DFT results

A C atom (bonded to H, 2 C and Pt; one of 3 alike) of intact adsorbed Pt(MeCp)Me3 on Ir(111)-(2×2) with 0.25 ML of O in fcc sites (adsorbed at an areal density of 0.98/nm²) was studied in r2SCAN ΔSCF on r2SCAN+rVV10 geometries (remark: not checked against measurements), where its core-level C 1s binding-energy shift (relative to C bonded to H, 2 C and Pt in gaseous Pt(MeCp)Me3, 1.42, 1.43 and 2.33 Å from its heavy neighbours, after adding the adsorbate-free surface's work function) equals 0.16 eV, its initial-state part of the C 1s shift (relative to C bonded to H, 2 C and Pt in gaseous Pt(MeCp)Me3, 1.42, 1.43 and 2.33 Å from its heavy neighbours, after adding the adsorbate-free surface's work function) equals 1.93 eV and its final-state (screening) part of the C 1s shift (relative to C bonded to H, 2 C and Pt in gaseous Pt(MeCp)Me3, 1.42, 1.43 and 2.33 Å from its heavy neighbours, after adding the adsorbate-free surface's work function) equals -1.77 eV. An O atom (bonded to 1 In, 1 Ga and 2 Zn; to 1 In, 1 Ga and 1 Zn without the defect; 3.72 Å from the defect) at interstitial H (charge +1; as a hydroxyl; nearest metals Ga at 2.4 Å, Zn at 2.4 Å, Zn at 2.6 Å, Zn at 2.9 Å and Zn at 3.2 Å) in melt-quenched amorphous InGaZnO4 (quench rate 270 K/ps) was studied in LAK on r2SCAN geometries (remark: such values missed their lab check; a learned potential made the glass), where its quadrupole coupling C_Q of ¹⁷O equals -1.83 MHz. One impact of a neutral 5 eV F atom on pristine ruthenium (0001) surface (normal incidence, aimed 0.1 Å from the topmost Ru atom, impact parameters 0.10 Å to top-layer Ru and 1.48 Å to Ru lying 2.0 Å below the top, slab temperature 0 K, depth measured from the topmost host atom (negative above it)) was studied in r2SCAN molecular dynamics (remark: the total energy wasn't well conserved; one trajectory, not a mean), where its kinetic energy of the slab (at 1.1 fs) equals 0.00 eV, its kinetic energy of the slab (at 8.3 fs) equals 0.01 eV, its kinetic energy of the slab (at 15 fs) equals 0.01 eV, its kinetic energy of the slab (at 20.7 fs) equals 1.24 eV, its kinetic energy of the slab (at 27.4 fs) equals 3.86 eV and its kinetic energy of the slab (at 36.7 fs) equals 2.32 eV. Within HSE06 on r2SCAN geometries, an O atom (bonded to 1 In and 4 Zn; to 1 In and 3 Zn without the defect; 3.82 Å from the defect) at interstitial H (charge -1; as a hydroxyl; nearest metals Zn at 2.3 Å, Zn at 2.4 Å, Zn at 2.5 Å, Zn at 2.7 Å and Zn at 2.9 Å) in amorphous In-Zn mixed oxide with a molar In-to-Zn ratio of 1:3 (remark: such values missed their lab check; a learned potential made the glass; it may ionize in a larger cell; metals trap two of the electrons, and in HSE06 such forms are almost never as stable as charge +1; includes a lasting rearrangement of the glass) is found to have a quadrupole coupling C_Q of ¹⁷O of -3.16 MHz. Within DFT-HSE06, interstitial Na (Na_i) in c-boron nitride (chemical potentials referenced to the elemental phases) (remark: a lower state may be missing; not checked against measurements) is found to have a formation energy with Fermi level in mid gap of 13.63 eV, a most stable charge with Fermi level in mid gap of 1 e, a formation energy with Fermi level at valence band top (charge +1) of 10.73 eV and a formation energy with Fermi level at valence band top (charge 0) of 15.49 eV. Within r2SCAN+rVV10, SiH4 on amorphous SiO2 with 2.1 trimethylsiloxy (OSiMe3) and 2.1 OH groups per nm² (molecular adsorption, coverage 0.69 nm⁻²) (remark: not checked against measurements; distant slab atoms move, so it may depend on the cell's size; one small patch, and a learned potential made the glass; the surface is metastable, as it has a lower form) is found to have an adsorption energy (negative if bound) of -0.31 eV. Within r2SCAN on r2SCAN+rVV10 geometries, Al_Hf–V_O pair at the 180° (100) DW in polar o-phase HfO2 (Pca2_1) (with the tetragonal pattern reversed and the polar layers in register, charge +1, defect at (0, 0, 0) and (-0.25, -0.25, 0.25) of the non-polar parent's cell, 3-fold O site, one defect per 51 Å² of wall) (remark: not checked against measurements; uncorrected for its images' field, which can attract the wall) is found to have a size of its energy difference between the two domains of 0.003 eV. Within HSE06 ΔSCF on r2SCAN geometries, interstitial B (B_i) in diamond cubic silicon (charge -1, atom: Si with 4 Si at 2.30 to 2.33 Å, bonded to the defect's own Si) (remark: such values missed their lab check; one k-point can split like atoms by about 0.3 eV; the frozen core may make Si's shifts 10 to 20% too large) is found to have a core-level Si 2p binding-energy shift (relative to the perfect crystal) of -0.83 eV. Within HSE06 on r2SCAN geometries, an In atom (bonded to 5 O; 2.59 Å from the defect) at an O vacancy holding two H (charge +2; as one H on metal and a hydroxyl; the missing O was bonded to 4 In; nearest metals In at 1.9 Å, In at 2.2 Å, In at 2.3 Å, In at 2.5 Å and In at 3.7 Å) in In2O3 in the amorphous phase (remark: such values missed their lab check, which had only other elements; a learned potential made the glass; the sign means little, as η is near 1) is found to have a quadrupole coupling C_Q of ¹¹⁵In of 274 MHz. Within B2GP-PLYP-D3(BJ)//ωB97X-D3(BJ), the electron-induced ion-pair dissociation of gaseous PtBr(CO) into CO⁺ and PtBr⁻ (remark: not checked against measurements; includes a large, rough spin-orbit shift) is found to have a thermochemical threshold energy at 0 K of 14.35 eV. Within r2SCAN+rVV10, the reaction MoCl5 → MoCl5* (between the inhibitors) at a full inhibitor layer of methanethiol (bound by MeSH → CH3S* + ½ H2; 6.2 per nm²), less one molecule per cell, on bare TiN(100) slab (supercell area of 1.78 nm²) (remark: not checked against measurements) is found to have a reaction energy (from the separated reactants to the adsorbed products) of -2.56 eV. Within r2SCAN with half a core hole, an O atom (neighbours Zn at 1.93 Å (which has 4 O), In at 2.04 Å (5 O), In at 2.20 Å (6 O)) in amorphous In-Ga-Zn oxide (In:Ga:Zn = 1:2:1) (defect-free, quenched sample 1, 1 eV broadening, energy scale calibrated to ZnO's measured peak) (remark: such values missed their lab check; a learned potential made the glass) is found to have an onset of the O K-edge absorption (where the cross-section reaches 0.25 Mb) of 530.91 eV, a centroid of the O K-edge absorption (over 528 to 548 eV) of 538.33 eV, a peak energy of the O K-edge absorption (1st of 3 peaks) of 533.9 eV, a peak energy of the O K-edge absorption (2nd of 3 peaks) of 538.3 eV and a peak energy of the O K-edge absorption (3rd of 3 peaks) of 541.2 eV. perovskite SrTiO3:Na,F (1 Na_Sr + 1 F_O per 8 f.u.) (most stable of the configurations tested, unstressed, monoclinic Cm) was studied in r2SCAN+rVV10 (remark: not checked against measurements), where its theoretical band gap equals 2.45 eV. Within DFT (LDA), wz-Ga0.75Sc0.25N with a cation-site Al concentration of 16.7% (fully relaxed, one Ga28Sc12Al8N48 SQS, uniform switching through the layered hexagonal (P6_3/mmc) structure) (remark: not checked against measurements) is found to have a switching barrier of 214.3 meV per formula unit and an energy of the reversed state relative to the start, with the dopants left in place of 1.1 meV per formula unit. Within ωB97M-V//ωB97X-D3(BJ), the WI4 + I⁻ channel of DEA to gaseous WI5 (remark: not checked against measurements) is found to have a thermochemical threshold energy at 0 K of -1.99 eV. Within DFT (LDA), polar orthorhombic (Pca21) HfO2 with Dy on 12.5% of the cation sites and compensating vacancies on 3.12% of the O sites (stress-free, one Hf28Dy4O62 SQS, monodomain, 1 = long axis, 3 = polarization direction with fluorite as the nonpolar reference) (remark: not checked against measurements) is found to have an elastic constant C11 of 360 GPa, an elastic constant C22 of 394 GPa, an elastic constant C33 of 395 GPa, an elastic constant C23 of 141 GPa, an elastic constant C13 of 132 GPa and an elastic constant C12 of 161 GPa. Within DD-PBE0 on HSE06 geometries, Zn-site As (As_Zn) in wurtzite zinc oxide in P6_3mc (charge +2, spin 1/2, about C3v symmetry, nucleus: Zn with 4 O at 1.96 to 1.99 Å, 5.63 Å from the atom with the most spin, mean of 3 alike) (remark: this charge is never the stable one; the isotropic part lacks core polarization) is found to have an isotropic ⁶⁷Zn hyperfine coupling a of 0.79 MHz and an axial ⁶⁷Zn hyperfine coupling b (A∥ = a + 2b) of 0.07 MHz. Within B2GP-PLYP-D3(BJ)//ωB97X-D3(BJ), the splitting of a free IrCl(OH) molecule into neutral Ir(OH) and Cl fragments (remark: not checked against measurements) is found to have a bond dissociation energy at 0 K of 3.95 eV. Within PBE0-D3(BJ)//ωB97X-D3(BJ), the gas-phase dissociation Zn(EtCp) → Zn + EtCp (remark: not checked against measurements) is found to have a bond dissociation energy at 0 K of 0.60 eV. the (CH3)3CNH2* + O* → CH3C(CH2)(CH3)NH2* + OH* step on the (110) surface of Mo was studied in harmonic transition-state theory on RPBE//rev-vdW-DF2, where its log10 of the forward rate constant in s⁻¹ (200 °C, per site at unit coverages) equals -5.4, its log10 of the forward rate constant in s⁻¹ (300 °C, per site at unit coverages) equals -2.4, its log10 of the forward rate constant in s⁻¹ (400 °C, per site at unit coverages) equals -0.3 and its log10 of the backward rate constant in s⁻¹ (300 °C, per site at unit coverages) equals 5.7. A surface Al atom (bonded to 3 N, and to N of the adsorbate; level with the adsorbate-free surface's top heavy atom) beside intact adsorbed NH3 on clean (10-10) surface of AlN (adsorbed at an areal density of 1.08/nm²) was studied in r2SCAN+rVV10, where its shortest bond length Al-N equals 1.79 Å, its longest bond length Al-N equals 1.89 Å and its bond length Al-N (to the adsorbate) equals 1.99 Å. Randomly placed Si vacancies in NbSi2 in P6222 (3.2 per 100 lattice sites, or 5% of the Si sites, atoms at rest, averaged over directions) was studied in PBEsol + Kubo-Greenwood (remark: not checked against measurements), where its residual resistivity equals 129 μΩ cm and its residual resistivity per defect concentration equals 41 μΩ cm per % of sites. Within CCSD(T)//ωB97X-D3(BJ), the reaction CH2SH(g) + e⁻ → HSCH⁻(g) + H(g) (parent molecule: sulfanylmethyl radical) (remark: not checked against measurements) is found to have a thermochemical threshold energy at 0 K of 3.29 eV. A complex of interstitial H and interstitial H (H_i–H_i) in zinc blende Si0.5Ge0.5 (chemically ordered alloy, most stable configuration at every charge state) was studied in DFT-HSE06 (remark: not checked against measurements), where its change in formation energy at a hydrostatic volume change of -1.5% (charge 0) equals 41 meV, its change in formation energy at a hydrostatic volume change of +1.5% (charge 0) equals -40 meV, its change in formation energy at -2% biaxial strain in the (001) plane in the most favourable orientation (charge 0) equals 73 meV, its change in formation energy at +2% biaxial strain in the (001) plane in the most favourable orientation (charge 0) equals -70 meV, its change in formation energy at -1% strain under uniaxial stress along [110] in the most favourable orientation (charge 0) equals 16 meV and its change in formation energy at +1% strain under uniaxial stress along [110] in the most favourable orientation (charge 0) equals -18 meV. An N atom (bonded to 3 C, and to Al of the surface) of intact adsorbed NMe3 on amorphous Al2O3 surface with OH at an areal density of 7.2 nm⁻² (adsorbed at an areal density of 0.90/nm²) was studied in r2SCAN on r2SCAN+rVV10 geometries (remark: one small patch, and a learned potential made the glass; the surface is metastable, as it has a lower form), where its Bader charge of N (ground state) equals -1.23 e, its Bader charge of N (with the core hole, counting its charge) equals -1.19 e and its adsorbate's gain of Bader electrons with the core hole (which overstates the charge transfer) equals 0.11. S on O's site in monoclinic HfO2 in P21/c (on the O site with 3 Hf neighbours at a mean 2.08 Å, net spin 0 μB at charge +6 and 1 μB at charge +5, in a metastable form at charge +5) was studied in DFT-HSE06 (remark: it has rearranged away from the named sites; the same atoms are lower as another defect; one charge is never the lowest (negative U); an unsure charge correction; such energies were too low in their lab check), where its vertical emission energy if radiative (electron capture at charge +6) equals 1.27 eV and its vertical photoionization energy (electron release from charge +5) equals 5.59 eV. the gas-phase dissociation CF3C≡CF⁺ → C3F3 + F⁺ (parent molecule: tetrafluoropropyne) was studied in ωB97M-V//ωB97X-D3(BJ) (remark: not checked against measurements), where its dissociation energy at 0 K equals 10.93 eV. Within B3LYP-D4/C-PCM, the fifth transition state in the aqueous cleavage of the Ge-O bond of Ge(OH)3-OSiH3 (a cluster model of SiGe's oxide) by two HF (3 further explicit waters, etchant at 1 mol/L, its parts already together, associative path; at this point: Ge-O breaks) is found to have a Ge-O distance (bond to the leaving group) of 2.767 Å and a magnitude of the imaginary frequency of 67 cm-1. Within DFT-r2SCAN, Cu on Ta's site in Ta in Im-3m is found to have a relaxation volume (216-site supercell) of -5.7 Å³, a distance from the defect atom to the nearest Ta atom of 2.84 Å and a Bader charge of the Cu defect atom of -0.78 e. Within LAK on r2SCAN geometries, an H atom (neighbours In at 1.73 Å (which has 4 O); nearest O at 2.37 and 2.69 Å) at an O vacancy holding two H (charge 0; as two H on metals; the missing O was bonded to 1 In, 1 Ga and 2 Zn; nearest metals Zn at 2.0 Å, Zn at 2.0 Å, Ga at 2.5 Å, In at 2.8 Å and Zn at 3.1 Å) in amorphous In-Ga-Zn oxide (In:Ga:Zn = 2:1:2) (remark: such values missed their lab check, which had only other elements; a learned potential made the glass; includes a lasting rearrangement of the glass) is found to have a quadrupole coupling C_Q of ²H of 0.062 MHz and a field-gradient asymmetry η of 0.08. Within DFT-r2SCAN, an O atom (bonded to 3 In and 1 Zn; 3.50 Å from the defect) (the lower in coupling of 2 such) at an O vacancy (charge 0; the missing O was bonded to 2 In and 1 Ga; nearest metals Ga at 1.6 Å, In at 1.7 Å, In at 2.2 Å, Zn at 3.8 Å and In at 3.9 Å) in amorphous multicomponent oxide with In, Ga and Zn cations in a mole ratio of 2:1:1 (remark: such values missed their lab check; a learned potential made the glass) is found to have a quadrupole coupling C_Q of ¹⁷O of 2.14 MHz and a field-gradient asymmetry η of 0.43. Within rev-vdW-DF2 on r2SCAN+rVV10 geometries, single Sb atom on freestanding monolayer 1H-WS2 with a V_W defect (remark: not checked against measurements; a trap on the path costs more to leave; assumes that the spin changes freely; leaving the opening costs more) is found to have a barrier to pass through the sheet from where it lands of 1.28 eV.